Calculated properties

[DD-PBE0 on HSE06 geometries] 4H-SiC, Cr_{Si} center, 4H polytype, charge -1, spin 3/2, on the quasi-cubic site of Si, about Cs symmetry, nucleus: Cr with 4 C at 2.00 to 2.03 Å, part of the defect and with the most spin (remark: not checked against measurements): ⁵³Cr quadrupolar coupling constant CQ = 29.6 MHz
[harmonic transition-state theory on rev-vdW-DF2] Al–I bond cleavage in Al(N(CH3)2)3I* to give Al(N(CH3)2)3* and I* on the Al-terminated (110) surface of Al3Ta (remark: this method missed its lab check on barriers): log10 of the rate constant of the forward reaction in s⁻¹ at 200 °C = 7.2, log10 of the rate constant of the forward reaction in s⁻¹ at 300 °C = 8.3, log10 of the rate constant of the forward reaction in s⁻¹ at 400 °C = 9.1, log₁₀(k_−1/s⁻¹), reverse step, per site with θ = 1 for each reacting adsorbate, T = 300 °C = 1.8